DFT results

PBE0-D3(BJ)//ωB97X-D3(BJ) gives the gas-phase reaction e + Co(SiH3)(CO)3 → CO⁺ + Co(SiH3)(CO)2 + 2e (remark: not checked against measurements; the double hybrid and the other functionals disagree; a ground state's spin is unsure) a thermochemical threshold energy at 0 K of 15.44 eV.
r²SCAN+rVV10 gives 5-atom Ag cluster on H-passivated Si(111) with one H per surface Si atom (putative global minimum, unreacted with the surface) (remark: this method missed its lab check; the flat form isn't level) a binding energy per atom against isolated adatoms (positive if bound) of 1.05 eV, an energy per atom relative to the bulk metal of 1.49 eV, a binding energy per atom against free atoms (positive if bound) of 1.68 eV and an energy to split into adsorbed clusters of 3 and 2 atoms of 1.50 eV.
rev-vdW-DF2 predicts that adsorbed PH2 on β-phase Mo2N(001) with a mixed Mo–N termination (remark: some starts fell apart, so it may be short-lived) has a net Bader charge on the adsorbate of -0.37 e, a work function change on adsorption (one adsorbate per 1.08 nm²) of -0.02 eV and a highest harmonic wavenumber of the adsorbate of 2305 cm-1.
scalar-relativistic MP2 gives the Mg + Co system (two neutral atoms in free space) (collision treated classically, repulsive wall only, lowest state found, as a function of relative translational energy) (remark: not checked against measurements; less sure, as one determinant describes the pair poorly; far from CCSD(T), as second order isn't enough) a momentum-transfer cross section (at 100 eV) of 2.78 Å², a momentum-transfer cross section (at 300 eV) of 1.63 Å², a momentum-transfer cross section (at 1000 eV) of 0.764 Å² and a momentum-transfer cross section (at 3000 eV) of 0.351 Å².
ωB97M-V with measured sublimation enthalpies predicts that the reaction Mo(CH2CHCH2)4(g) + 12 H2O2(g) → Mo(s) + 12 CO2(g) + 22 H2(g) (remark: this method missed its lab check) has a reaction enthalpy at 298 K of -34.79 eV.
r²SCAN+rVV10 gives the reaction [C4H9S]* + Ru(tmm)(CO)3 → [C4H9S]Ru(tmm)(CO)2* + CO (Ru(tmm)(CO)3 = tricarbonyl(trimethylenemethane)ruthenium) at a full inhibitor layer of butanethiol (bound by BuSH → C4H9S* + ½ H2; 6.1 per nm²), less one molecule per cell, on bare Cu(111) (1.48 nm² cell) (remark: not checked against measurements) a reaction energy (from the separated reactants to the adsorbed products) of 1.28 eV and a reaction energy (from the separated reactants to the separated products) of 1.83 eV.
ωB97M-V/SMD//B3LYP-D4 gives the aqueous cleavage of the Ge-Ge bond of Ge(GeH3)(OH)2-GeH3 (a cluster model of germanium) by water (helped by F⁻) (extra explicit H2O: 3, etchant: 1 mol/L, pathway: direct, no adduct) (remark: this method missed its lab check) an electronic energy of the product complex relative to the separated reactants of -55.2 kJ/mol.
rev-vdW-DF2 predicts that CH3O/RuAl(100) (Al-terminated) has a net Bader charge on the adsorbate of -0.95 e, a work function change on adsorption (one adsorbate per 1.07 nm²) of -0.12 eV and a highest harmonic wavenumber of the adsorbate of 2993 cm-1.
scalar-relativistic Hartree-Fock gives the C + Zr system (two neutral atoms in free space) (lowest-lying state found, central collision (b = 0), energy in the centre-of-mass frame) (remark: not checked against measurements) a distance of closest approach (at 1 eV) of 1.446 Å, a distance of closest approach (at 3 eV) of 1.374 Å, a distance of closest approach (at 10 eV) of 1.223 Å, a distance of closest approach (at 30 eV) of 1.042 Å, a distance of closest approach (at 100 eV) of 0.818 Å and a distance of closest approach (at 300 eV) of 0.606 Å.
LAK with a full core hole on r²SCAN geometries gives an O atom (neighbours Zn at 1.92 Å (which has 4 O), In at 2.00 Å (4 O), In at 2.08 Å (5 O); 2.39 Å from the defect) at an O vacancy (charge +2; the missing O was bonded to 3 In; nearest metals In at 2.4 Å, In at 2.6 Å, In at 2.9 Å, Zn at 3.1 Å and In at 4.0 Å) in a-InGaZnO4 (low density, 4.75 g/cc) (remark: such values missed their lab check; a learned potential made the glass) a shift of the onset of the O K-edge absorption (relative to the same atom without the defect) of -0.86 eV and a shift of the centroid of the O K-edge absorption (relative to the same atom without the defect) of -0.38 eV.
r²SCAN+rVV10 predicts that an N atom (in C6H18N3Ti; bonded to 2 C and Ti; one of 3 alike) of the adsorbed product of the step O-H* + Ti(NMe2)4 → O-Ti(NMe2)3* + HNMe2 on hydroxyl-covered anatase TiO2(001) with a terminal OH density of 4.7 × 10¹⁴ cm⁻² (adsorption density 0.78 nm⁻²) (remark: the real surface's full reconstruction is left out; the product may have lower forms) has a shortest bond length N-C of 1.44 Å, a longest bond length N-C of 1.45 Å, a bond length N-Ti of 1.88 Å and a height above the adsorbate-free surface's top heavy atom of 2.5 Å.
harmonic transition-state theory on RPBE//rev-vdW-DF2 predicts that the reaction C2H4* → 2 CH2* on Ni-terminated δ-Ni2Si(100) (axes b < a < c) has a log10 of the forward rate constant in s⁻¹ (200 °C) of -8.3, a log10 of the forward rate constant in s⁻¹ (300 °C) of -4.8, a log10 of the forward rate constant in s⁻¹ (400 °C) of -2.3, a log10 of the backward rate constant in s⁻¹ (300 °C, per site at unit coverages) of 5.1 and a log10 of the reaction probability per collision from the gas (300 °C) of -14.4.
ωB97M-V/SMD//B3LYP-D4 predicts that aqueous Si-Ge scission with HF as the etching species (Si(GeH3)2F-GeH3 cluster for SiGe) (3 additional explicit water molecules, 1 M etchant, associative mechanism) (remark: this method missed its lab check) has an electronic energy of the reactant complex relative to the separated reactants of -29.6 kJ/mol, an electronic energy of the first transition state relative to the separated reactants (Si-F forms and 2 H transfers) of -16.4 kJ/mol, an electronic energy of the intermediate relative to the separated reactants (adduct) of -23.7 kJ/mol, an electronic energy of the second transition state relative to the separated reactants (Si-Ge breaks and H transfer) of 28.0 kJ/mol and an electronic energy of the product complex relative to the separated reactants of -106.8 kJ/mol.
B3LYP-D4/C-PCM gives the second transition state in the aqueous cleavage of the Si-O bond of Si(OH)3-OTi(OH)3 (a cluster model of a silicate of Ti) by OH⁻ (3 further explicit waters, etchant at 1 mol/L, associative path; at this point: Si-O breaks) a Si-O distance (bond to the leaving group) of 2.147 Å and a magnitude of the imaginary frequency of 148 cm-1.
rev-vdW-DF2 gives adsorbed SiHCl on Si/Ti-terminated Ti5Si3(0001) (remark: the program warned about an electronic state) a net Bader charge on the adsorbate of -0.96 e, a work function change on adsorption (one adsorbate per 1.44 nm²) of 0.22 eV and a highest harmonic wavenumber of the adsorbate of 1674 cm-1.
a collision-limit estimate on PBE0-D3(BJ) predicts that the gas-phase reaction SnCp2 → SnCp + Cp (remark: not checked against measurements) has a log10 of an upper bound on the high-pressure rate constant in s⁻¹ (200 °C) of -9.0, a log10 of an upper bound on the high-pressure rate constant in s⁻¹ (300 °C) of -3.8 and a log10 of an upper bound on the high-pressure rate constant in s⁻¹ (400 °C) of -0.2.
ωB97M-V//ωB97X-D3(BJ) gives the product complex for CH3C(O)OH + Si(O)(OSiH3)3 → CH2C(O)OH + Si(OH)(OSiH3)3 in the gas phase (doublet; second reactant: a molecular model of a non-bridging oxygen, which is an Si-O radical; surface modeled: silica) (remark: not checked against measurements) an enthalpy at 298 K relative to the separated reactants of -143.1 kJ/mol.
transition-state theory on r²SCAN+rVV10 predicts that the reaction Ru(EtCp)2 → Ru(EtCp)* + EtCp* (Ru(EtCp)2 = bis(ethylcyclopentadienyl)ruthenium) at a full inhibitor layer of acetylacetone (enol) (bound by Hacac → C5H7O2* + ½ H2; 2.7 per nm²) on clean tungsten (110) surface (surface cell area 1.48 nm², p = 10 Pa) (remark: not checked against measurements; a structure isn't fully relaxed; from a constrained structure, not a true saddle; the inhibitors move aside, over an unknown barrier; with estimated vibrations) has a log10 of the prefactor of the reaction from the adsorbed state in s⁻¹ (250 °C) of 12.6 and a log10 of the rate constant of the reaction from the adsorbed state in s⁻¹ (250 °C) of -36.0.
HSE06 on r²SCAN+rVV10 geometries predicts that polar orthorhombic (Pca21) ZrO2 with Mg on 3.12% of the cation sites and compensating vacancies on 1.56% of the O sites ((111)-oriented film at +2% epitaxial strain, biaxial, one Zr31MgO63 special quasirandom structure, uniform switching in which polar layers become spacers and vice versa) has a computed band gap (at the transition state) of 5.38 eV.
PBEsol at r²SCAN's lattice predicts that C_i in β-Ga2O3 [C2/m, monoclinic] (charge +2, C1 symmetry, local vibrational mode: the 2nd highest of 3, mainly a stretch of O-C) (remark: its lab check passed, but had no case like this) has a harmonic wavenumber of 1281 cm-1.
HSE predicts that As_O in baddeleyite-type HfO2 (Wyckoff position 4e, coordinated by 3 Hf and 1 O at an average distance of 2.19 Å) (remark: the host's gap may be too narrow; not checked against measurements) has a transition level above valence band (+1/-1) of 3.53 eV and a transition level below conduction band (+1/-1) of 2.15 eV.
r²SCAN predicts that Al_Dy in cubic Dy2O3 (at the 8a Wyckoff position with 6 O nearest neighbours, average distance 2.28 Å) has a unpaired electrons outside 4f shells (charge +3) of 1, a unpaired electrons outside 4f shells (charge +1) of 1 and a unpaired electrons outside 4f shells (charge 0) of 0.0.
transition-state theory on rev-vdW-DF2//r²SCAN+rVV10 predicts that the reaction Ru(PhEt)(Et-chd) → Ru(PhEt)* + Et-chd* (Ru(PhEt)(Et-chd) = (1-ethyl-1,4-cyclohexadiene)(ethylbenzene)ruthenium) at a full inhibitor layer of aniline (bound by aniline → C6H6N* + ½ H2; 1.9 per nm²), less one molecule per cell, on bare Ru(0001) (1.57 nm² cell, gas at 10 Pa) (remark: not checked against measurements; from a constrained structure, not a true saddle; with estimated vibrations) has a Arrhenius activation energy of the reaction from the adsorbed state (250 °C) of 1.87 eV, a log10 of the rate constant of the reaction from the adsorbed state in s⁻¹ (250 °C) of -4.9, a log10 of the reverse rate constant in s⁻¹ (250 °C) of -2.0 and a log10 of the forward rate per site in s⁻¹, ignoring the reverse reaction (250 °C) of -4.9.
rev-vdW-DF2 predicts that CH3CHC* → CH2CHC* + H* on C49 TiSi2(021) (Si-terminated, a < c < b setting) (remark: not checked against measurements) has a reaction energy (each species adsorbed separately) of -0.18 eV.